First-principles data

Task: estimate the harmonic transition-state theory on optB88-vdW//rev-vdW-DF2 result for the reaction Ir(C2H4)2(Cp)* → Ir(C2H4)2* + (Cp)* on Ir(111) precovered with 5.0 O per nm² (1.61 nm² cell) (remark: the same calculation in rev-vdW-DF2 missed its lab check on clean surfaces' barriers; any barrier to entering the layer is left out; the saddle is mainly another motion than the bond's breaking; may be too fast, as any rise to the separated fragments isn't counted).
Answer: base-10 logarithm of the reaction probability per incident gas molecule at 300 °C, if not blocked by the layer -4.9

Task: estimate the harmonic transition-state theory on RPBE//rev-vdW-DF2 result for the reaction Ni(iPr-amd)2* → Ni(iPr-amd)* + iPr-amd* on Al/Ni-terminated NiAl(110) precovered with 1.8 CH3CH(CH2)CH3 per nm² (1.64 nm² cell, iPr-amd: N,N'-diisopropylacetamidinate) (remark: the barrier may be far too high, as the path may not begin at the reactant's lowest pose; the surface itself rearranges; the layer rearranges into a higher form than its reference, and a lower one may exist; any barrier to entering the layer is left out; may be too fast, as any rise to the separated fragments isn't counted).
Answer: base-10 logarithm of the reaction probability per incident gas molecule at 300 °C, if not blocked by the layer -44.3

Q: What does harmonic transition-state theory on rev-vdW-DF2 give for the reaction NiCp2* → Ni(cyclo[CCHCHCHCH])(Cp)* + H* on Ni/Si-terminated NiSi(111) precovered with 7.8 Ni per nm² (1.54 nm² cell) (remark: this method missed its lab check on clean surfaces' barriers; the barrier may be far too high, as the path may not begin at the reactant's lowest pose; may be too fast, as any rise to the separated fragments isn't counted)?
A: The log10 of the probability of reaction per surface impingement from the gas at 300 °C is 0.0.

Task: estimate the harmonic transition-state theory on optB88-vdW//rev-vdW-DF2 result for N2H4* → NH2NH* + H* on EtCp-precovered Mo(110) (2.3 EtCp/nm²) (slab area 1.75 × 10⁻¹⁴ cm² per cell) (remark: the same calculation in rev-vdW-DF2 missed its lab check on clean surfaces' barriers; any barrier to entering the layer is left out).
Answer: base-10 logarithm of the reaction probability per incident gas molecule at 300 °C, if not blocked by the layer -0.2

Q: What does harmonic transition-state theory on RPBE//rev-vdW-DF2 give for the reaction Ru(cymene)(chd)* → Ru(chd)* + cymene* on Ru(0001) precovered with 5.0 H per nm² (1.59 nm² cell, chd: 1,3-cyclohexadiene, cymene: p-cymene) (remark: the search may have missed a lower arrangement of the layer; any barrier to entering the layer is left out; DFT didn't follow the whole path; may be too fast, as any rise to the separated fragments isn't counted)?
A: The base-10 logarithm of the reaction probability per incident gas molecule at 300 °C, if not blocked by the layer is -24.3.

Q: What does harmonic transition-state theory on r2SCAN+rVV10//rev-vdW-DF2 give for the reaction SiH3N(CH3)2* → N(CH3)2* + SiH3* on Si-terminated MnP-type RhSi(011) (axes b < a < c) precovered with 3.8 PF3 per nm² (1.58 nm² cell) (remark: the same calculation in rev-vdW-DF2 missed its lab check on clean surfaces' barriers; the barrier may be far too high, as the path may not begin at the reactant's lowest pose; only an estimate, as no saddle converged; may be too fast, as any rise to the separated fragments isn't counted)?
A: The base-10 logarithm of the reaction probability per incident gas molecule at 300 °C, if not blocked by the layer is -0.3.

Task: estimate the harmonic transition-state theory on rev-vdW-DF2 result for bond scission in Al(C2H5)3* to give Al(C2H5)2* and C2H5* on the IrAl(110) slab terminated by Al and Ir and precovered with iridium at 15.6 atoms/nm² (slab area 1.02 × 10⁻¹⁴ cm² per cell) (remark: this method missed its lab check on clean surfaces' barriers; no saddle, as the path falls straight to the products; may be too fast, as any rise to the separated fragments isn't counted).
Answer: log10 of the probability of reaction per surface impingement from the gas at 300 °C 0.0

Q: What does harmonic transition-state theory on r2SCAN+rVV10//rev-vdW-DF2 give for the reaction Si2H6* → SiH3SiH2* + H* on Si-terminated NbSi2(10-12) precovered with 9.1 Cl per nm² (1.53 nm² cell) (remark: the same calculation in rev-vdW-DF2 missed its lab check on clean surfaces' barriers; the layer has a lower arrangement that the search missed; the surface itself rearranges; counts from the reactant's rearranged layer; the top may be too high, as its layer is in a higher form than the reactant's; the search may have missed a lower arrangement of the layer; may include a further rebuilding of the surface; the barrier may be far too high, as the top wasn't joined to the reactant; getting through the layer probably has a higher barrier; no saddle, as the path falls straight to the products)?
A: The base-10 logarithm of the reaction probability per incident gas molecule at 300 °C, if not blocked by the layer is -11.2.

Task: estimate the harmonic transition-state theory on r2SCAN+rVV10//rev-vdW-DF2 result for the reaction HI* → H* + I* on Rh(111) precovered with 1.9 (EtCp) per nm² (slab area 1.57 × 10⁻¹⁴ cm² per cell) (remark: the same calculation in rev-vdW-DF2 missed its lab check on clean surfaces' barriers; any barrier to entering the layer is left out; the saddle is mainly another motion than the bond's breaking; the slab's lower magnetic state isn't used).
Answer: base-10 logarithm of the reaction probability per incident gas molecule at 300 °C, if not blocked by the layer 0.0

Q: What does harmonic transition-state theory on RPBE//rev-vdW-DF2 give for loss of SiH3 from adsorbed SiH3CH3, giving CH3* and SiH3*, on Si-terminated TaSi2(10-12) already carrying 7.9 CH3O per nm² (slab area 1.53 × 10⁻¹⁴ cm² per cell) (remark: the layer has a lower arrangement that the search missed; the barrier may be too high, as the path starts above the reactants' lowest state; the surface itself rearranges; counts from the reactant's rearranged layer; the top may be too high, as its layer is in a higher form than the reactant's; the search may have missed a lower arrangement of the layer; may include a further rebuilding of the surface)?
A: The base-10 logarithm of the reaction probability per incident gas molecule at 300 °C, if not blocked by the layer is -50.4.

Task: estimate the harmonic transition-state theory on r2SCAN+rVV10//rev-vdW-DF2 result for the reaction Cu(hfac)(cod)* → Cu(CF3C(O)CC(CF3)O)(cod)* + H* on Al-terminated θ-CuAl2(001) precovered with 3.8 C2H5 per nm² (1.83 nm² cell, cod: 1,5-cyclooctadiene, hfac: hexafluoroacetylacetonate) (remark: the same calculation in rev-vdW-DF2 missed its lab check on clean surfaces' barriers; the surface itself rearranges; the layer rearranges into a higher form than its reference, and a lower one may exist; may be too fast, as any rise to the separated fragments isn't counted).
Answer: base-10 logarithm of the reaction probability per incident gas molecule at 300 °C, if not blocked by the layer -0.7

Q: What does harmonic transition-state theory on rev-vdW-DF2 give for Al(CH3)2Cl* dissociation into Al(CH3)2* and Cl* on Al-terminated Al3Ta(110) with 8.6 preadsorbed C atoms per nm² (slab area 1.4 × 10⁻¹⁴ cm² per cell) (remark: this method missed its lab check on clean surfaces' barriers; the layer has a lower arrangement that the search missed; the surface itself rearranges; may include a further rebuilding of the surface; further bonds break past the saddle)?
A: The base-10 logarithm of the reaction probability per incident gas molecule at 300 °C, if not blocked by the layer is 0.0.

Task: estimate the harmonic transition-state theory on rev-vdW-DF2 result for the reaction Pt(CH2CHCH2)2* → Pt(CH2CHCH2)* + CH2CHCH2* on Si-terminated PtSi(011) (axes b < a < c) precovered with 3.8 CH2CHCH2 per nm² (1.58 nm² cell) (remark: this method missed its lab check on clean surfaces' barriers; the layer rearranges into a higher form than its reference, and a lower one may exist; any barrier to entering the layer is left out; no saddle, and the path may rise further; may be too fast, as any rise to the separated fragments isn't counted).
Answer: base-10 logarithm of the reaction probability per incident gas molecule at 300 °C, if not blocked by the layer 0.0

Q: What does harmonic transition-state theory on RPBE//rev-vdW-DF2 give for the surface reaction TiBr4* → TiBr3* + Br* on aluminum-terminated Al3Ti(110) precovered with 5.7 C2H5/nm² (slab area 1.4 × 10⁻¹⁴ cm² per cell) (remark: the barrier may be too high, as the path starts above the reactants' lowest state; the program warned about an electronic state; the layer rearranges into a higher form than its reference, and a lower one may exist; only an estimate, as no saddle converged; may be too fast, as any rise to the separated fragments isn't counted)?
A: The base-10 logarithm of the reaction probability per incident gas molecule at 300 °C, if not blocked by the layer is -22.7.

Task: estimate the harmonic transition-state theory on RPBE//rev-vdW-DF2 result for MoF5* dissociation into MoF4* and F* on Si-terminated Mo3Si(110) with 17.7 preadsorbed Mo atoms per nm² (slab area 1.35 × 10⁻¹⁴ cm² per cell) (remark: may be too fast, as any rise to the separated fragments isn't counted; further bonds break past the saddle).
Answer: log10 of the probability of reaction per surface impingement from the gas at 300 °C 0.0

Task: estimate the harmonic transition-state theory on r2SCAN+rVV10//rev-vdW-DF2 result for the reaction RuCp2* → Ru(Cp)* + (Cp)* on Al-terminated RuAl(100) precovered with 16.1 H per nm² (slab area 1.61 × 10⁻¹⁴ cm² per cell) (remark: the same calculation in rev-vdW-DF2 missed its lab check on clean surfaces' barriers; any barrier to entering the layer is left out; the saddle is mainly another motion than the bond's breaking; may be too fast, as any rise to the separated fragments isn't counted).
Answer: base-10 logarithm of the reaction probability per incident gas molecule at 300 °C, if not blocked by the layer -3.8

Q: What does harmonic transition-state theory on r2SCAN+rVV10//rev-vdW-DF2 give for the reaction Sc(Me-amd)3* → Sc(Me-amd)2* + Me-amd* on Al/Sc-terminated Al3Sc(111) precovered with 2.0 Me-amd per nm² (2.03 nm² cell, Me-amd: N,N'-dimethylacetamidinate) (remark: the same calculation in rev-vdW-DF2 missed its lab check on clean surfaces' barriers; the layer rearranges into a higher form than its reference, and a lower one may exist; any barrier to entering the layer is left out; may be too fast, as any rise to the separated fragments isn't counted)?
A: The base-10 logarithm of the reaction probability per incident gas molecule at 300 °C, if not blocked by the layer is -13.8.

Task: estimate the harmonic transition-state theory on r2SCAN+rVV10//rev-vdW-DF2 result for the reaction Ni(CH2CHCH2)(Cp)* → Ni(Cp)* + CH2CHCH2* on Ni-terminated δ-Ni2Si(100) (axes b < a < c) precovered with 22.9 Ni per nm² (1.05 nm² cell) (remark: the same calculation in rev-vdW-DF2 missed its lab check on clean surfaces' barriers; the barrier may be too high, as the path starts above the reactants' lowest state; may include the slab's own magnetism; the program warned about an electronic state; no saddle was found on the path; may be too fast, as any rise to the separated fragments isn't counted).
Answer: log10 of the probability of reaction per surface impingement from the gas at 300 °C 0.0

Q: What does harmonic transition-state theory on RPBE//rev-vdW-DF2 give for the reaction Al(Me-amd)(C2H5)2* → Al(C2H5)2* + Me-amd* on Al/Rh-terminated RhAl(110) (Me-amd: N,N'-dimethylacetamidinate) (remark: only an estimate, as no saddle converged)?
A: The log10 of the probability of reaction per surface impingement from the gas at 300 °C is -12.9.

Task: estimate the harmonic transition-state theory on optB88-vdW//rev-vdW-DF2 result for AlH(CH3)2* → AlH(CH3)* + CH3* on CH3-precovered (6.6 nm⁻²) Al/Co-terminated CoAl(110) (slab area 0.91 × 10⁻¹⁴ cm² per cell) (remark: the same calculation in rev-vdW-DF2 missed its lab check on clean surfaces' barriers; the saddle has no imaginary mode on a rigid slab; the layer rearranges into a higher form than its reference, and a lower one may exist).
Answer: base-10 logarithm of the reaction probability per incident gas molecule at 300 °C, if not blocked by the layer -2.2

Task: estimate the harmonic transition-state theory on RPBE//rev-vdW-DF2 result for the reaction Ti(N(CH3)2)2Cl2* → Ti(N(CH3)2)2Cl* + Cl* on Si-terminated C54-TiSi2(111) precovered with 17.6 Ti per nm² (1.36 nm² cell) (remark: the program warned about an electronic state; may be too fast, as any rise to the separated fragments isn't counted).
Answer: log10 of the probability of reaction per surface impingement from the gas at 300 °C 0.0